Q: What does DFT (r2SCAN) give for Al1 In1 S2 (I4/mcm, No. 140) (remark: without LO-TO splitting)?
A: The top optical phonon is 520 cm⁻¹.

Q: What does DFT (r2SCAN) give for vanadium monoxide (VO) (P4/nmm, No. 129) (remark: without LO-TO splitting)?
A: The top optical phonon is 501 cm⁻¹.

Task: estimate the hybrid DFT (HSE06) result for AgBi3O6 (P2/m) (remark: without LO-TO splitting).
Answer: top optical phonon 594 cm⁻¹

Q: What does hybrid DFT (HSE06) give for Hf3 In1 Ti2 (Cmmm, No. 65) (pressurized to 3 GPa) (remark: without LO-TO splitting)?
A: The top optical phonon is 260 cm⁻¹.

Q: What does DFT (r2SCAN) give for CuF3 (R-3c) (-1.2% biaxial strain in the (10-10) plane) (remark: without LO-TO splitting)?
A: The top optical phonon is 588 cm⁻¹.

Task: estimate the DFT (r2SCAN) result for Na3 Se4 Ta1 (I4̄2m, No. 121) (pressurized to 1.5 GPa) (remark: without LO-TO splitting).
Answer: top optical phonon 283 cm⁻¹

Task: estimate the rVV10 result for Pt1 S2 Sn1 Te2 (P3m1, No. 156) (biaxial ε∥ = -1%, (0001) plane) (remark: doubtful: it relaxed to a cell whose proportions differ from the given one's by over 8%; without LO-TO splitting).
Answer: top optical phonon 266 cm⁻¹

Task: estimate the r²SCAN+D3(BJ) result for AlPS4 (I-4) (remark: without LO-TO splitting).
Answer: top optical phonon 552 cm⁻¹